r2SCAN predicts that Sc3Pt4Sn2 (P-62m) has a magnetic moment per atom of 0.0 Bohr magnetons per atom.
r²SCAN+rVV10 gives BaSrI4 (P2/m) an enthalpy of formation of -2.0 eV/atom.
HSE06 predicts that Si2O3ClF (P3) has a computed min. direct gap of 7.42 eV.
r²SCAN+rVV10 predicts that sodium tetrachloromercurate (Na2HgCl4) (Cmmm) has a volume of 24 Å³/atom.
r²SCAN+rVV10 gives vanadium(III) oxyfluoride (VOF) (Cm) an enthalpy of formation of -3.0 eV/atom.
r²SCAN+U gives KMnFeF7 (C2/c) an enthalpy of formation of -2.8 eV/atom.
r²SCAN+rVV10 predicts that C8P4S3 (Cm) has a density ρ of 1.89 g cm⁻³, an energy above the lowest-energy combination of other phases of 23 meV per atom, an atomization energy per atom of 5.72 eV/atom and a total density of states (TDOS) at EF of 0.00 per eV per atom.
PBE predicts that LiNi2Cl6 (Fdd2) has a max. atomic moment of 1.40 μ_B, a volume magnetization μ0M of 0.00 T and an energy change from FM to the most stable non-FM ordering of -2 meV per magnetic atom.
r2SCAN predicts that YMnPt (P63/mmc) has a volume of 21 Å³/atom.
r2SCAN predicts that UIrPN (P4/nmm) has a max. atomic moment of 1.39 μ_B, a volume magnetization μ0M of 0.00 T, a spin polarization ratio at the Fermi energy (absolute value) of 0.0 % and an energy change from FM to the most stable non-FM ordering of -58 meV per magnetic atom.
HSE06 predicts that sodium lanthanum sulfide (NaLaS2) (Cmmm) has a volume of 25 Å³/atom.
r²SCANh predicts that gallium tantalate (GaTaO4) (Pnc2) has an enthalpy of formation of -2.7 eV/atom.